compound & symmetry & case & method & result \\
\hline
ordered In$_{0.25}$Ga$_{0.75}$Se$_{0.75}$S$_{0.25}$ & Pm & two-dimensional (2D) nanosheet, 2-layer & rVV10 & cleavage energy 0.33 J/m² \\
Y$_{4}$Zn$_{3}$Al & Pmmm & substitutional Hf impurity at the Y site (Hf$_\text{Y}$) (next to 2 Al and 6 Zn), substitution level 1/16 & r2SCAN+SOC & density of states within about 0.4 eV of the Fermi level 0.668 states/eV per atom \\
LaCN$_{2}$F & Cmcm & substitutional As impurity at the N site (As$_\text{N}$), substitution level 1/20 & PET-OMAD-S (machine-learned potential) & substitution energy 2.07 eV \\
ScSiSe$_{3}$ & R$\bar{3}$ & two-dimensional (2D) nanosheet, 2-layer & DFT (LDA) & electron affinity 5.13 eV \\
SrCuZn3 & C2/c & Ba substituting for Sr, 1 in 6 & DFT-r2SCAN & substitution energy 0.31 eV \\
Ca$_{3}$Pt$_{2}$Ga$_{9}$ & C2/m & - & DFT-r2SCAN & density of states within about 0.4 eV of the Fermi level 0.297 states/eV per atom \\
scheelite-type cesium pertechnetate & I4$_{1}$/a & - & DFT-r2SCAN & lattice constant a 6.019 Å; lattice constant c 14.02 Å; density 3.856 g/cm³; mean distance to the nearest neighbour 1.942 Å; shortest distance between two atoms 1.711 Å \\
LaNiO2 & P4/mmm & Al substituting for Ni, 1 in 8 & DFT-HSE06 & density of states within about 0.4 eV of the Fermi level 0.061 states/eV per atom; spin polarisation near the Fermi level -12.99 %; net spin moment of the cell 1.917 μB; largest spin moment on one atom 1.354 μB \\
Hf2Fe2IrRhAlIn & I212121 & - & DFT-PBEsol & volume 14.9 Å³ per atom \\
Sc$_{2}$LiAgHf$_{2}$Se$_{8}$ & Imm2 & - & DFT-HSE06 & formation energy -1.55 eV per atom \\
K$_{2}$Cu$_{3}$Se$_{4}$O$_{12}$ & P$\bar{1}$ & substitutional Cl impurity at the O site (Cl$_\text{O}$) (site 5 of 6), substitution level 1/24 & HISS & calculated gap between filled and empty levels 1.121 eV; net spin moment of the cell 5 μB; largest spin moment on one atom 0.822 μB \\
Zr$_{3}$CN & R3m & neutral vacant N site (Va$_\text{N}$), 35-atom simulation cell & DFT-r2SCAN & mean outward shift of the defect site's first shell of neighbours 0.072 Å; largest shift of a host atom 0.080 Å \\